B on N's site in BN (F-43m) (charge +1, spin 1/2, about Cs symmetry, nucleus: B with 3 N at 1.52 to 1.58 Å and 1 B at 1.61 Å, 1.61 Å from the atom with the most spin, mean of 2 alike) was studied in hybrid DFT (HSE06) (remark: the ground state is unsure; in a test radical the isotropic part was over 25% off the all-electron value), where its isotropic hyperfine parameter a for ¹¹B equals 9.57 MHz and its axial part b of the boron-11 hyperfine tensor (where A∥ = a + 2b) equals 6.16 MHz.